r2SCAN+rVV10 predicts that SrAg2Zn2 (space group I4/mmm) (remark: doubtful: it includes the strain energy of another functional's geometry) has a ΔHf of -0.19 eV atom⁻¹.
r2SCAN predicts that Cd1 N1 Sc1 Y2 (space group #123) has a ΔHf of -1.04 eV atom⁻¹.
r2SCAN+SOC predicts that Cd4 S1 Te3 (space group #160) (remark: doubtful: it includes the strain energy of another functional's geometry) has a ΔHf of -0.59 eV atom⁻¹.
r2SCAN predicts that BaMgSe2 (space group P63/mmc) has a ΔHf of -1.80 eV atom⁻¹.
HSE06 gives Ag2 Hg1 Se1 Si1 Te3 (space group #8) a ΔHf of -0.24 eV atom⁻¹.
SevenNet-l3i5 (machine-learned potential) predicts that H6 Na1 Rb5 (space group #189) has a ΔHf of -0.13 eV atom⁻¹.
HSE06 predicts that Au2 Ba1 Ga2 (space group #139) (remark: doubtful: it includes the strain energy of another functional's geometry) has a ΔHf of -0.56 eV atom⁻¹.
r2SCAN predicts that C2 Ge5 Si1 (space group #160) has a ΔHf of 0.50 eV atom⁻¹.
r2SCAN+rVV10 gives zinc metasilicate (space group #155) a ΔHf of -2.33 eV atom⁻¹. In experiments on ZnSiO3 (phase not stated), the formation enthalpy is -1260 kJ/mol (298 K).
optB88-vdW predicts that Ge1 Pt1 Si1 (space group #189) has a ΔHf of -0.07 eV atom⁻¹.
LDA gives ε-bismuth oxide (remark: doubtful: it includes the strain energy of another functional's geometry) a ΔHf of -1.49 eV atom⁻¹. As measured, Bi2O3 (P21/c) has a formation enthalpy of -564 kJ/mol.
r2SCAN predicts that In3 Ni3 Pd2 (space group #189) has a ΔHf of -0.15 eV atom⁻¹.
LAK predicts that Al2 W1 (space group #63) (remark: doubtful: it includes the strain energy of another functional's geometry) has a ΔHf of -0.14 eV atom⁻¹.
revTPSS predicts that Mo1 S2 Se6 Ti1 W2 (space group #25) (remark: doubtful: it includes the strain energy of another functional's geometry) has a ΔHf of -0.74 eV atom⁻¹.
LDA gives SrGeBr (space group R-3m) (remark: doubtful: it includes the strain energy of another functional's geometry) a ΔHf of -1.44 eV atom⁻¹.
r2SCAN+rVV10 gives Ga2 Ge1 Sb2 Te7 (space group #164) a ΔHf of -0.15 eV atom⁻¹.
r2SCAN gives Ru3 Ti5 (space group #123) a ΔHf of -0.65 eV atom⁻¹.
HSE06 gives Ge1 Si4 Sn3 (space group #215) a ΔHf of 0.14 eV atom⁻¹.
LDA predicts that Ge2 N1 P3 (space group #4) has a ΔHf of 0.07 eV atom⁻¹.
r2SCAN gives C1 N3 Nb1 Zr3 (space group #25) a ΔHf of -1.59 eV atom⁻¹.
vdW-DF-cx gives As1 Pt1 Te1 (space group #31) a ΔHf of -0.24 eV atom⁻¹.
vdW-DF3-opt1 predicts that strontium hexafluorosilicate (space group #148) has a ΔHf of -3.63 eV atom⁻¹.
PBEsol predicts that Ca1 La1 Ni1 Rh1 (space group #38) has a ΔHf of -0.37 eV atom⁻¹.
LDA predicts that Al3 In1 N6 Sc2 (space group #6) (remark: doubtful: it includes the strain energy of another functional's geometry) has a ΔHf of -1.51 eV atom⁻¹.